{"compound": "Sc2CoGa8", "space_group": "P4/mmm, #123", "method": "DFT-r2SCAN", "mean Bader basin volume (Sc) [Å³]": 11.1, "mean Bader basin volume (Co) [Å³]": 13.6, "mean Bader basin volume (Ga) [Å³]": 17.7}
{"compound": "Sc5Bi4", "space_group": "I4/m, #87", "method": "r2SCAN+rVV10", "volume [Å³/atom]": 29.5}
{"compound": "rhombohedral alite (Ca3SiO5)", "method": "DFT-r2SCAN", "mean Bader basin volume (Ca) [Å³]": 12.4, "mean Bader basin volume (Si) [Å³]": 2.8, "mean Bader basin volume (O) [Å³]": 16.5}
{"compound": "Ra2CeO4", "space_group": "Pbam, #55", "method": "DFT-r2SCAN", "mean Bader basin volume (Ra) [Å³]": 27.7, "mean Bader basin volume (Ce) [Å³]": 16.8, "mean Bader basin volume (O) [Å³]": 16.5}
{"compound": "La5AgZn4", "space_group": "P4/mmm, #123", "method": "DFT-r2SCAN", "bulk modulus [GPa]": 50}
{"compound": "Nb12AuAl3", "space_group": "Pmmm, #47", "method": "DFT-r2SCAN", "resistivity times mean free path along worst axis [×10⁻¹⁶ Ω m²]": 15.2}
{"compound": "LaMn2Pt3", "space_group": "P6/mmm", "method": "r2SCAN with spin–orbit coupling", "magnetic anisotropy constant [MJ/m³]": 3.94, "magnetic anisotropy energy [meV per magnetic atom]": 1.4, "magnetic anisotropy field [T]": 11, "magnetic hardness parameter": 2.53, "bound on the energy product [kJ/m³]": 154, "spin magnetisation [T]": 0.88}
{"compound": "C4H18Cl6Hg3N2O2S2", "space_group": "P-1, #2", "method": "r2SCAN+rVV10", "elastic constant (C11) [GPa]": 38.1, "elastic constant (C12) [GPa]": 18.7, "elastic constant (C13) [GPa]": 23.6, "elastic constant (C22) [GPa]": 36.9, "elastic constant (C23) [GPa]": 15.2, "elastic constant (C33) [GPa]": 42.4}
{"compound": "Ti6NiZn5", "space_group": "Immm, #71", "method": "DFT-r2SCAN", "mean Bader basin volume (Ti) [Å³]": 11.8, "mean Bader basin volume (Ni) [Å³]": 18.6, "mean Bader basin volume (Zn) [Å³]": 18.3}
{"compound": "ScCu2", "space_group": "I4/mmm, #139", "method": "DFT-r2SCAN", "quadrupole coupling size (Cu) [MHz]": 5.67, "highest NQR line (Cu) [MHz]": 2.83}
{"compound": "VRhH", "space_group": "P4/mmm, #123", "method": "DFT-r2SCAN", "field gradient Vzz (V) [×10²¹ V/m²]": 0.60, "field gradient's asymmetry (V)": 0.00, "quadrupole coupling size (V) [MHz]": 0.760, "highest NQR line (V) [MHz]": 0.163, "field gradient Vzz (Rh) [×10²¹ V/m²]": 3.10, "field gradient's asymmetry (Rh)": 0.00}
{"compound": "Pd5InSe", "space_group": "P4/mmm, #123", "method": "DFT-r2SCAN", "interband ε2 (3 eV)": 10, "interband ε2 (5 eV)": 5.4}
{"compound": "Bi2GaTaO7", "space_group": "Imma, #74", "method": "DFT-r2SCAN", "gap slope with pressure [meV/GPa]": 0.3, "calculated gap slope with log volume [eV]": -0.05, "calculated least direct gap slope with log volume [eV]": -0.05, "hydrostatic bulk modulus [GPa]": 182}
{"compound": "Sc4ZrNi5", "space_group": "P4/mmm, #123", "method": "DFT-r2SCAN", "energy of formation [eV/atom]": -0.44}
{"compound": "C4H16Cl2N8NiS4", "space_group": "I4, #79", "method": "r2SCAN+rVV10", "volume [Å³/atom]": 11.4}
{"compound": "Mn2VF6", "space_group": "P42/mnm", "method": "r2SCAN+U", "electron density of states mass [m_e]": 0.56, "effective density of conduction states at 300 K [per cm³]": 1e+19, "distance to the next conduction band of its spin [eV]": 1.16, "hole density of states mass [m_e]": 26, "effective density of valence states at 300 K [per cm³]": 3.4e+21, "distance to the next valence band of its spin [eV]": 0.05}